## a 4-layer stack of BN in Ab Ca Ab Ba stacking, sites lettered from the bottom, anions in capitals
rev-vdW-DF2 with spin-orbit coupling results
remark: not checked against measurements
layer-projected weight of the conduction band minimum (CBM) on layer 1 from the bottom: 5 %
layer-projected weight of the conduction band minimum (CBM) on layer 2 from the bottom: 20 %
layer-projected weight of the conduction band minimum (CBM) on layer 3 from the bottom: 46 %
layer-projected weight of the conduction band minimum (CBM) on layer 4 from the bottom: 29 %

## gaseous RuF(CO), name: carbonylfluororuthenium
CCSD(T)//ωB97X-D3(BJ) results
remark: not checked against measurements; not a one-electron transition, so may not be a spectrum's first strong band
vertical IP: 9.58 eV

## a free-standing (11-20) film of 5 cation layers cut from α (corundum, R-3c) Ga2O3, indexed on a 5.0 × 5.0 × 13.4 Å cell, bare
r²SCAN+rVV10 results
remark: this method missed its lab check
expansion (+) or contraction (−) of the 1–2 cation layer spacing relative to bulk (numbering starts at the outermost layer, both faces averaged): 3.4 %
expansion (+) or contraction (−) of the 2–3 cation layer spacing relative to bulk (numbering starts at the outermost layer, both faces averaged): 0.4 %

## the gas-phase dissociative ionization e⁻ + GaCl(NMe2) → GaCl + NMe2⁺ + 2 e⁻
ωB97M-V//ωB97X-D3(BJ) results
remark: not checked against measurements; a ground state's spin is unsure; the ion is taken intact, though it has a lower isomer
thermochemical onset at 0 K: 9.56 eV

## free-standing (001) slab of polar orthorhombic (Pca21) ZrO2 with 6 cation layers, polar along c, each face carrying 4 H2O per 27 Å² cell, with 1 H⁺ fewer on the positive face and 1 more on the negative face
r²SCAN+rVV10 results
remark: not checked against measurements
cation layer 1 effective coordination number (layers numbered from the +P face): 6.7
cation layer 2 effective coordination number (layers numbered from the +P face): 6.8
cation layer 3 effective coordination number (layers numbered from the +P face): 6.8
cation layer 4 effective coordination number (layers numbered from the +P face): 6.8
cation layer 5 effective coordination number (layers numbered from the +P face): 6.7
cation layer 6 effective coordination number (layers numbered from the +P face): 6.8

## F⁻-induced Si–C bond scission in SiF3–CH3 (low-k SiCOH cluster model) in aqueous solution, 1 further explicit water, etchant at 1 mol/L, associative path
ωB97M-V/SMD//B3LYP-D4 results
remark: this method missed its lab check; with so few waters the separated reactants lie too high, so the etchant seems too reactive
Gibbs free energy of the reactant complex relative to the separated reactants at 25 °C: 29.9 kJ mol⁻¹
free-energy difference at 25 °C (first intermediate, an adduct, minus separated reactants): -46.8 kJ mol⁻¹
second-intermediate free energy referenced to the free reactants (adduct, 25 °C): -13.2 kJ mol⁻¹
Gibbs energy of the third transition state relative to the separated reactants (Si-C breaks and H transfer, 25 °C): 83.8 kJ/mol
free energy of the product complex with respect to the isolated reactants at 25 °C: -144.1 kJ mol⁻¹

## Hf–NH2 bond cleavage in adsorbed Hf(NH2), giving Hf* + NH2*, on Hf/N-terminated HfN(100)
optB88-vdW//rev-vdW-DF2 results
remark: this method puts whole depositions too far uphill; the program warned about an electronic state
energy of reaction with all species adsorbed separately: 0.96 eV

## amorphous mixed oxide of indium, gallium and zinc in the atomic proportions 5:1:6, Zn atom (bonded to 5 O; 3.76 Å from the defect) at interstitial H (charge -1; as a hydroxyl; nearest metals Zn at 2.1 Å, In at 2.4 Å, Zn at 2.5 Å, Zn at 2.6 Å and Zn at 2.9 Å)
r²SCAN results
remark: such values missed their lab check; a learned potential made the glass; the structure isn't a minimum in HSE06; it may ionize in a larger cell; metals trap two of the electrons, and in HSE06 such forms are almost never as stable as charge +1; includes a lasting rearrangement of the glass
electric quadrupole interaction constant C_Q(⁶⁷Zn): 17.6 MHz
EFG tensor asymmetry: 0.31

## H-covered TiN(100) at a coverage of 5.6 H atoms/nm², starting from the clean surface, removal of one surface atom as NH3(g), 0.71 nm² slab cell
RPBE//r²SCAN+rVV10 results
remark: not checked against measurements; a rebuilt layer, which a real surface needn't reach; an upper bound
E_rem, lowest value among the sites found, any ligands sourced from the surface: 0.19 eV

## otherwise H-passivated Ge(110) surface, reaction H2Se(g) → SeH* + H* (dissociative adsorption) at two bonded surface atoms (bare Ge and bare Ge), in-plane supercell area 1.36 nm²
transition-state theory on rev-vdW-DF2//r²SCAN+rVV10 results
remark: r2SCAN+rVV10 missed its lab check on barriers
log10 of the reaction rate per free site in s⁻¹ from the gas at 1 Torr and 300 °C: 4.6
log10 of the reaction rate per free site in s⁻¹ from the gas at 1 Torr and 400 °C: 4.2
log10 of the reaction rate per free site in s⁻¹ from the gas at 1 Torr and 500 °C: 4.0
log10 k (s⁻¹) for barrier crossing from the adsorbed state, 300 °C: 10.5
log10 k (s⁻¹) for barrier crossing from the adsorbed state, 400 °C: 10.8
log10 k (s⁻¹) for barrier crossing from the adsorbed state, 500 °C: 11.0

## aqueous cleavage of the Si-H bond of Si(OSiH3)2(SiH3)-H (a cluster model of silicon's native oxide) by F⁻, 3 additional explicit H₂O, etchant at 1 mol L⁻¹, associative reaction path
ωB97M-V/C-PCM//B3LYP-D4 results
remark: this method missed its lab check
Gibbs free energy of the reactant complex relative to the separated reactants at 25 °C: 30.1 kJ mol⁻¹
G_rel of the intermediate (adduct, 25 °C, separated reactants as reference): 15.0 kJ mol⁻¹
Gibbs energy change from the separated reactants to transition state 2 (Si–H bond scission accompanied by hydrogen transfer) at 25 °C: 73.3 kJ mol⁻¹
free energy of the product complex with respect to the isolated reactants at 25 °C: -73.6 kJ mol⁻¹

## amorphous InGaZnO4 (cooled at 3 K/ps), Zn atom (bonded to 4 O; 2.07 Å from the defect) at an O vacancy (charge +2; the missing O was bonded to 1 In, 1 Ga and 2 Zn; nearest metals Zn at 2.1 Å, In at 2.2 Å, Zn at 2.3 Å, Ga at 2.6 Å and Ga at 3.6 Å)
LAK on r²SCAN geometries results
remark: such values missed their lab check; a learned potential made the glass; includes a lasting rearrangement of the glass
electric quadrupole interaction constant C_Q(⁶⁷Zn): -22.3 MHz

## amorphous mixed oxide of indium, gallium and zinc in the atomic proportions 4:1:1, O atom (bonded to 4 In; 2.77 Å from the defect) at an O vacancy holding one H (charge +1; as H on metal; the missing O was bonded to 4 In; nearest metals In at 2.0 Å, In at 2.1 Å, In at 2.2 Å, In at 2.8 Å and In at 3.7 Å)
LAK on r²SCAN geometries results
remark: such values missed their lab check; a learned potential made the glass; the sign means little, as η is near 1
¹⁷O NMR quadrupolar coupling parameter C_Q: -2.71 MHz

## indium aluminum arsenide (In3AlAs4) (P-43m, no. 215), N dopant on an As site, ordered alloy
DD-RSH-CAM results
only stable charge state: 0.00 e

## aqueous [CoF2(H2O)4] complex, spin-3/2 octahedral complex
ωB97M-V/SMD//B3LYP-D4 with no outer waters results
IAO net charge q(Co): 1.44 e
average IAO charge per F ligand: -0.85 e
average intrinsic atomic orbital (IAO) charge per coordinated water molecule: 0.07 e
partial charge on the most positive H atom from intrinsic atomic orbital analysis: 0.426 e
electron spin population at the cobalt centre: 2.80

## reaction 9 Cu(dmap)2(g) + 22 Al(CH3)3(g) → Cu9Al4(s) + 18 Al(dmap)(CH3)2(g) + 30 CH3(g), dmap: 1-dimethylamino-2-propoxide
rev-vdW-DF2 results
remark: this method missed its lab check, putting depositions too far uphill
ZPE-uncorrected reaction energy (electronic energies only): 7.93 eV
Gibbs free energy of reaction at 200 °C and 1 bar partial pressure of each gas: -2.87 eV
Gibbs free energy of reaction at 300 °C and 1 bar partial pressure of each gas: -4.72 eV
Gibbs free energy of reaction at 400 °C and 1 bar partial pressure of each gas: -6.56 eV